Within r2SCAN+rVV10, CaPbZnCl6 (P-31c, no. 163) is found to have a Vzz(Zn) of -0.179 ×10²¹ V/m², an asymmetry parameter η of the Zn EFG tensor of 0.00, a Zn NQCC (absolute value) of 0.527 MHz, a position of the highest-frequency peak in the zinc NQR spectrum of 0.158 MHz, a Vzz(Cl) of 8.40 ×10²¹ V/m² and an asymmetry parameter η of the Cl EFG tensor of 0.83.
Within DFT-r2SCAN, Zr2RhAl3 (R-3m, no. 166) is found to have an imaginary part of the interband dielectric function at 0.5 eV of 71, an imaginary part of the interband dielectric function at 0.75 eV of 49, an imaginary part of the interband dielectric function at 1 eV of 42, an imaginary part of the interband dielectric function at 1.25 eV of 27, an imaginary part of the interband dielectric function at 1.5 eV of 29 and an imaginary part of the interband dielectric function at 2 eV of 18.
Within DFT-r2SCAN, EuGd2O4 (Fd-3m, no. 227) is found to have a volume per atom of 17.1 Å^3/atom.
Sr2Hf3S8 (C2/m, no. 12) was studied in r2SCAN+rVV10, where its density of states effective mass for electrons equals 1.8 m0, its effective density of states at the conduction band edge at room temperature equals 6e+19 cm^-3, its gap to the next-higher conduction band equals 0.05 eV, its mh equals 1.8 m0, its valence band DOS mass equals 5.0 m0 and its effective density of states at the valence band edge at room temperature equals 2.8e+20 cm^-3.